Simulation summary

When the surface reaction CH3CH2OH(ad) → CH2CH2OH(ad) + H(ad) on ethylbenzene-modified Mo(110) (1.7 molecules nm⁻²) (1.75 nm² cell, PhEt: ethylbenzene) is calculated with RPBE//rev-vdW-DF2 (remark: the search may have missed a lower arrangement of the layer; the reactant is unbound in this method, so this means little), the activation barrier from the adsorbed reactant is 1.02 eV. When the reaction CH3CH2OH* → CH3CH2O* + H* on Ru(0001) precovered with 5.9 CH3 per nm² (1.02 nm² cell) is calculated with rev-vdW-DF2 (remark: this method missed its lab check on clean surfaces' barriers), the activation barrier from the adsorbed reactant is 0.68 eV and the reverse activation barrier from the separately adsorbed products is 1.37 eV.